| compound | space group | system | functional | remark | result |
|---|---|---|---|---|---|
| BaMoO4 | P21/m | (001) surface, 22.4 Å film | HSE06 hybrid DFT | - | mean distance to the nearest neighbour 1.889 Å; distance between the film's outermost nuclei 20.25 Å; shortest distance between two atoms 1.737 Å |
| Pd3AuZn4(1 1 0) slab | P4/mmm, tetragonal | slab thickness = 10.2 Å | r2SCAN meta-GGA | - | mean distance to the nearest neighbour 2.619 Å; distance between the film's outermost nuclei 8.354 Å; shortest distance between two atoms 2.553 Å |
| EuTiO3Cl(1 1 0) slab | C2/m, monoclinic | slab thickness = 10.7 Å | GGA-PBEsol | - | mean distance to the nearest neighbour 2.056 Å; distance between the film's outermost nuclei 10.20 Å; shortest distance between two atoms 1.739 Å |
| UCoGe(0 1 0) slab | Pnma, orthorhombic | slab thickness = 8.7 Å | GGA-PBEsol | - | mean distance to the nearest neighbour 2.330 Å; distance between the film's outermost nuclei 7.009 Å; shortest distance between two atoms 2.194 Å |
| NbPd(1 1 0) slab | P4/mmm, tetragonal | slab thickness = 7.9 Å | r2SCAN meta-GGA | - | mean distance to the nearest neighbour 2.732 Å; distance between the film's outermost nuclei 5.809 Å; shortest distance between two atoms 2.730 Å |
| BaCaC2O6 | P21/m | (010) surface, 7.8 Å film | r2SCAN meta-GGA | - | mean distance to the nearest neighbour 1.520 Å; distance between the film's outermost nuclei 6.864 Å; shortest distance between two atoms 1.273 Å |
| Y6NiBr10 | P-1 | (001) surface, 8.3 Å film | HSE06 hybrid DFT | - | mean distance to the nearest neighbour 2.766 Å; distance between the film's outermost nuclei 7.632 Å; shortest distance between two atoms 2.559 Å |
| CoNi2 | I41/amd | (001) surface, 5.2 Å film | r2SCAN meta-GGA | - | mean distance to the nearest neighbour 2.436 Å; distance between the film's outermost nuclei 3.424 Å; shortest distance between two atoms 2.426 Å |
| Sr3Au2Ga4(0 0 1) slab | C2/m, monoclinic | slab thickness = 16.9 Å | r2SCAN meta-GGA | - | mean distance to the nearest neighbour 2.810 Å; distance between the film's outermost nuclei 14.83 Å; shortest distance between two atoms 2.453 Å |
| ordered CoSn0.5Ge0.5(0 0 1) slab | P2_1/c, monoclinic | slab thickness = 5.4 Å | GGA-PBEsol | - | mean distance to the nearest neighbour 2.389 Å; distance between the film's outermost nuclei 4.673 Å; shortest distance between two atoms 2.318 Å |
| RbHg2InTe4(0 1 0) slab | I222, orthorhombic | slab thickness = 4.4 Å | HSE06 hybrid DFT | - | mean distance to the nearest neighbour 2.816 Å; distance between the film's outermost nuclei 3.186 Å; shortest distance between two atoms 2.638 Å |
| ordered Ga0.5Al0.5BP2(0 1 0) slab | Cm, monoclinic | slab thickness = 3.5 Å | r2SCAN meta-GGA | - | mean distance to the nearest neighbour 1.985 Å; distance between the film's outermost nuclei 2.709 Å; shortest distance between two atoms 1.861 Å |
| Li2CaBr4(1 1 0) slab | C2/m, monoclinic | slab thickness = 4.0 Å | HSE06 hybrid DFT | - | mean distance to the nearest neighbour 2.540 Å; distance between the film's outermost nuclei 2.684 Å; shortest distance between two atoms 2.482 Å |
| Mn3Co(0001) slab | P6_3/mmc, hexagonal | slab thickness = 5.8 Å | r2SCAN meta-GGA | - | mean distance to the nearest neighbour 2.440 Å; distance between the film's outermost nuclei 4.809 Å; shortest distance between two atoms 2.430 Å |
| Al2SiTe | I-42d | (110) surface, 14.7 Å film | HSE06 hybrid DFT | - | mean distance to the nearest neighbour 2.491 Å; distance between the film's outermost nuclei 13.36 Å; shortest distance between two atoms 2.384 Å |
| MgZr2In(1 0 0) slab | I4/mmm, tetragonal | slab thickness = 6.5 Å | r2SCAN meta-GGA | - | mean distance to the nearest neighbour 3.050 Å; distance between the film's outermost nuclei 4.530 Å; shortest distance between two atoms 2.987 Å |
| ordered LaGa0.8Al0.2(1 0 1) slab | P4/mmm, tetragonal | slab thickness = 10.9 Å | r2SCAN meta-GGA | - | mean distance to the nearest neighbour 2.963 Å; distance between the film's outermost nuclei 10.89 Å; shortest distance between two atoms 2.608 Å |
| Mg3RhGa2 | Immm | (010) surface, 8.8 Å film | r2SCAN meta-GGA | - | mean distance to the nearest neighbour 2.645 Å; distance between the film's outermost nuclei 6.883 Å; shortest distance between two atoms 2.486 Å |
| Ag2CuInSe4(1 0 0) slab | I-42m, tetragonal | slab thickness = 14.2 Å | r2SCAN meta-GGA | - | mean distance to the nearest neighbour 2.457 Å; distance between the film's outermost nuclei 13.35 Å; shortest distance between two atoms 2.378 Å |
| MnCr2WO8(1 0 0) slab | Cmmm, orthorhombic | slab thickness = 9.5 Å | r2SCAN meta-GGA | not the ground state | mean distance to the nearest neighbour 1.869 Å; distance between the film's outermost nuclei 8.944 Å; shortest distance between two atoms 1.778 Å |
| Cs2OsO2F4(0 1 0) slab | C2/m, monoclinic | slab thickness = 6.3 Å | HSE06 hybrid DFT | - | mean distance to the nearest neighbour 2.085 Å; distance between the film's outermost nuclei 5.444 Å; shortest distance between two atoms 1.723 Å |
| La3Pt2NiIn3(10-10) slab | P-62m, hexagonal | slab thickness = 6.6 Å | r2SCAN meta-GGA | - | mean distance to the nearest neighbour 2.843 Å; distance between the film's outermost nuclei 5.124 Å; shortest distance between two atoms 2.627 Å |
| Sc4FeCo3 | - | (100) thin film, approx. thickness: 9 Å, orientation: {110} (parent cubic basis), substitution: Ru for outermost Co | GGA-PBEsol | - | mean distance to the nearest neighbour 2.637 Å; height between the outermost atoms 6.729 Å; distance from a replaced site to the nearest atom of the rest of the film 2.606 Å |
| calcium squarate(1 1 0) slab | I4_1/amd, tetragonal | slab thickness = 9.7 Å | HSE06 hybrid DFT | - | mean distance to the nearest neighbour 1.352 Å; distance between the film's outermost nuclei 9.087 Å; shortest distance between two atoms 1.202 Å |
| Pb4SnS5(0 1 0) slab | C2/m, monoclinic | slab thickness = 6.2 Å | r2SCAN meta-GGA | - | mean distance to the nearest neighbour 2.722 Å; distance between the film's outermost nuclei 4.060 Å; shortest distance between two atoms 2.515 Å |
| nickel molybdate(1 1 0) slab | Cmcm, orthorhombic | slab thickness = 14.1 Å | HSE06 hybrid DFT | - | mean distance to the nearest neighbour 1.793 Å; distance between the film's outermost nuclei 12.58 Å; shortest distance between two atoms 1.713 Å |
| V3W3Mo | P-1 | (001) surface, 12.1 Å film | r2SCAN meta-GGA | - | mean distance to the nearest neighbour 2.574 Å; distance between the film's outermost nuclei 11.30 Å; shortest distance between two atoms 2.453 Å |
| BiSb3Te6(0 1 0) slab | Imm2, orthorhombic | slab thickness = 12.6 Å | r2SCAN meta-GGA | - | mean distance to the nearest neighbour 2.884 Å; distance between the film's outermost nuclei 16.66 Å; shortest distance between two atoms 2.684 Å |
| ordered Mg0.5Zn0.5O(1 0 0) slab | P4/nmm, tetragonal | slab thickness = 9.0 Å | HSE06 hybrid DFT | - | mean distance to the nearest neighbour 2.034 Å; distance between the film's outermost nuclei 7.478 Å; shortest distance between two atoms 1.975 Å |
| VMo3(0 1 0) slab | Immm, orthorhombic | slab thickness = 6.5 Å | r2SCAN meta-GGA | - | mean distance to the nearest neighbour 2.632 Å; distance between the film's outermost nuclei 4.316 Å; shortest distance between two atoms 2.578 Å |
| Au2Cu8Ge(1 1 0) slab | C2/m, monoclinic | slab thickness = 9.6 Å | r2SCAN meta-GGA | - | mean distance to the nearest neighbour 2.489 Å; distance between the film's outermost nuclei 8.369 Å; shortest distance between two atoms 2.413 Å |
| RhPd2In6(10-10) slab | P-3m1, trigonal | slab thickness = 7.8 Å | r2SCAN meta-GGA | - | mean distance to the nearest neighbour 2.679 Å; distance between the film's outermost nuclei 6.503 Å; shortest distance between two atoms 2.652 Å |